Simulation summary

With LDA, we obtain for trigonal Sr2CaTe3 in P-3m1, trigonal a hole mass (harmonic mean over directions) of 0.309 m_e, a shear modulus (Hill average) of 24.57 GPa, a Young's modulus (Hill average) of 61.42 GPa, an elastic constant C11 of 71.58 GPa and an elastic constant C12 of 21.19 GPa.
With HSE06, we obtain for tetragonal AgBiOSe in P4/nmm, tetragonal (-3% biaxial strain in the (110) plane) a volume of 18.2 Å³/atom.
Calculations on monoclinic In2GaAl2N5 in Cm, monoclinic with evGW@r2SCAN yield a calculated band gap of 2.52 eV.
Calculations on rhombohedral Ba2LaSbO6 in R-3, rhombohedral with r2SCAN yield a volume of 16.2 Å³/atom.
With LDA (VWN), we obtain for tetragonal PtIn2 in I4/mcm, tetragonal (remark: doubtful) a density of states within about 0.2 eV of the Fermi level of 0.373 states/eV per atom.
With LDA, we obtain for rhombohedral MgZn4O5 in R-3m, rhombohedral (remark: doubtful) a hole mass (harmonic mean over directions) of 1.053 m_e.
Calculations on tetragonal AlRu2B2 in P4/mbm, tetragonal with HSE06 yield a calculated band gap of 0.00 eV.
With LDA, we obtain for trigonal LiYS2 in P-3m1, trigonal (remark: without LO-TO splitting) a highest zone-center phonon frequency of 401 cm-1.
With r2SCAN, we obtain for NaCl-type sodium bromide (-2% uniaxial strain along [110]) a mean electron effective mass of 0.33 m_e.
With HSE06, we obtain for tetragonal ScInN2 in P4/nmm, tetragonal (-1.5% biaxial strain in the (001) plane) a calculated smallest direct gap of 1.685 eV.
With HSE12, we obtain for Si4C3Ge in P-43m a calculated band gap of 0.00 eV.
With r2SCAN, we obtain for CdZnO2 in Pmc21 a lowest optical phonon at the zone centre (negative if imaginary) of 54.36 cm⁻¹, a mean lattice thermal conductivity at 300 K of 11.35 W/(m K) and a mean lattice thermal conductivity at 300 K with a single isotope of each element of 11.88 W/(m K).
With LDA, we obtain for zinc-blende cadmium telluride (+0.75% shear strain between [110] and [001]) a calculated band gap of 0.63 eV. As measured, unstrained CdTe (zincblende, F-43m) has a band gap of 1.43 eV (298 K).
Calculations on rhombohedral YSc2AlN4 in R-3m, rhombohedral (+0.8% biaxial strain in the (10-10) plane) with PBEsol (remark: doubtful: the gap is so narrow that the bands may be crossed or inverted) yield a calculated band gap of 0.12 eV.
Calculations on BaPt2As in I-42d (-3% uniaxial strain along [110]) with OFR2 yield an energy relative to the unstrained cell of 2.720 meV/atom and a uniaxial stress, positive in tension of -1.037 GPa.
Calculations on tetragonal CaMgAsH in P4/nmm, tetragonal with PET-OMAD-S (machine-learned potential) yield a bulk modulus of 46 GPa.